| Compound | Case | Functional | Remark | Initial-state In 1s binding energy relative to the average for indium in the defect-free film [eV] | Change in the atom's initial-state In 1s binding energy on introducing the defect [eV] |
|---|---|---|---|---|---|
| amorphous InGaZnO4 of low density (5.24 g/cm³) | In atom (bonded to 4 O; to 5 O without the defect; 2.44 Å from the defect) at an O vacancy holding two H (charge 0; as two H on metals; the missing O was bonded to 2 In and 1 Ga; nearest metals Ga at 1.8 Å, In at 2.3 Å, In at 2.4 Å, Ga at 3.2 Å and Ga at 3.4 Å) | r2SCAN | not checked against measurements; a learned potential made the glass; with the core hole its sign may differ | 0.54 | 0.63 |